First-principles data

evGW0@r²SCAN gives RbSnInCl6 (P312, #149) a calculated band gap of 5.2 eV.
GGA-PBEsol gives MoN (P6_3/mmc, #194) (-0.75% uniaxial strain along [0001]) a resistivity at 300 K of 15 μΩ cm.
r²SCAN+D4 predicts that RbNaMg2P2 (P4mm, #99) has a volume of 25 Å³ per atom.
DFT-LDA gives RbLi2SbBr6 (R-3, #148) (-1.6% biaxial strain in the (0001) plane) a volume of 31 Å³ per atom.
HSE predicts that CaMgSe2 (R-3m, #166) has a mean electron effective mass of 0.40 electron masses.
PBE0-1/3 predicts that Ga2AlAsS3 (Cm, #8) has a shear modulus (Hill average) of 28.54 GPa, a Young's modulus (Hill average) of 70.84 GPa, a highest zone-centre vibration of the computed cell of 514.7 cm⁻¹, a Poisson's ratio (Hill average) of 0.241, a longitudinal speed of sound in a polycrystal of 4.853 km/s and a transverse speed of sound in a polycrystal of 2.835 km/s.
HSE predicts that Ca3PCl3 (Cmmm, #65) has a formation energy of -2.2 eV per atom.
PET-OMAD-S (machine-learned potential) predicts that Rb2LuGaBr5Cl (P1, #1) has a highest zone-centre vibration of the computed cell of 213.3 cm⁻¹.
r²SCAN predicts that AgAlS2 (P3m1, #156) (+3% biaxial strain in the (0001) plane) has an energy relative to the unstrained cell of 15.63 meV/atom and a mean in-plane stress, positive in tension of 4.326 GPa.
optB86b-vdW+SOC predicts that γ′-Ni4N (-2.4% biaxial strain in the (001) plane, other dimensions held) has a density of states within about 0.2 eV of the Fermi level of 1.524 states/eV per atom, a largest spin moment on one atom of 0.575 μB and a largest orbital moment on one atom, in size of 0.081 μB.
HSE predicts that Y3Ru2Au (P4/mmm, #123) (+1.5% uniaxial strain along [100]) has a lowest optical phonon at the zone centre (negative if imaginary) of 65.21 cm⁻¹.
r²SCAN+D3(BJ) gives InS (R-3m, #166) (-3% biaxial strain in the (0001) plane) a lattice constant a of 3.759 Å, a lattice constant c of 24.94 Å, a density of 4.795 g/cm³, a mean distance to the nearest neighbour of 2.496 Å, a shortest distance from In to its first shell of neighbours of 2.496 Å and a longest distance from In to its first shell of neighbours of 2.786 Å. Measurements on unstrained InS (Pnnm) find a density of 5.18 g/cm³.
rev-vdW-DF2 predicts that HfAuAl (F-43m) has a volume of 20 Å³ per atom.
rVV10 gives SnTe2 (P-3m1) (remark: without LO-TO splitting) a highest zone-center phonon frequency of 129 cm⁻¹.
r²SCAN predicts that GeSi5 (P3m1, #156) (at 1 GPa) has a lattice constant a of 3.858 Å, a lattice constant c of 9.442 Å, a density of 2.907 g/cm³, a mean distance to the nearest neighbour of 2.352 Å, a shortest distance from Si to its first shell of neighbours of 2.341 Å and a longest distance from Si to its first shell of neighbours of 2.394 Å.
GGA-PBEsol gives YBiO4 (C2/c, #15) (remark: doubtful: two programs disagree under PBEsol) a hole mass (harmonic mean over directions) of 2.776 m_e.
SevenNet-l3i5 (machine-learned potential) predicts that ZrAgGe2 (P4/nmm) has a shear modulus (Hill average) of 39.36 GPa, a Young's modulus (Hill average) of 105.7 GPa, an elastic constant C11 of 155.4 GPa, an elastic constant C12 of 111.7 GPa, an elastic constant C13 of 79.22 GPa and an elastic constant C33 of 157.4 GPa.
PET-OMat-S (machine-learned potential) predicts that Sc3Ru2Si (P4/mmm) has a formation energy of -0.6 eV per atom.
DFT-LDA gives Ga5NP3As (Imm2, #44) (remark: doubtful: it includes the strain energy of another functional's geometry) a formation energy of -0.3 eV per atom.
MS0 gives Na2ZnSiTe4 (I-4, #82) a formation energy of -0.5 eV per atom.
HSE predicts that ordered MgS0.2Se0.8 (R3m, #160) has a formation energy of -1.4 eV per atom.
DFT-LDA predicts that V6Cu3Ag (Amm2, #38) (remark: doubtful: it includes the strain energy of another functional's geometry) has an energy of mixing from V3Ag2 and V3Cu2 in the I4/mmm structure of 25.37 meV/atom.
GFN1-xTB (tight binding) gives ordered GaAs0.5P0.5 (Cm, #8) a volume of 23 Å³ per atom.
GGA-PBEsol predicts that ordered Cd0.5Zn0.5S (R3m, #160) (+1.5% shear strain between [0001] and [11-20]) has a mean distance to the nearest neighbour of 2.385 Å, a shortest distance from S to its first shell of neighbours of 2.310 Å and a longest distance from S to its first shell of neighbours of 2.509 Å.